* quartz (silicon(IV) oxide) [P3221], Sn–O complex (Sn_Si–O_i), charge +2, spin 1, about C1 symmetry, nucleus: O with 2 Si at 1.61 to 1.62 Å, 2.82 Å from the atom with the most spin: r2SCAN on HSE06 geometries (remark: in a test radical the isotropic part was over 25% off the all-electron value) isotropic hyperfine parameter a for ¹⁷O -1.61 MHz, A_dip(¹⁷O) (A∥ = A_iso + 2A_dip) -1.67 MHz